Simulation summary

Crystal; Space group; Method; Remark; Mixing enthalpy with respect to P4/nbm IrSn₄ and P4/nbm IrPb₄ [meV per atom]
orthorhombic Pb₂Sn₂Ir; Pnc2; rev-vdW-DF2; doubtful: it includes the strain energy of another functional's geometry; 12.20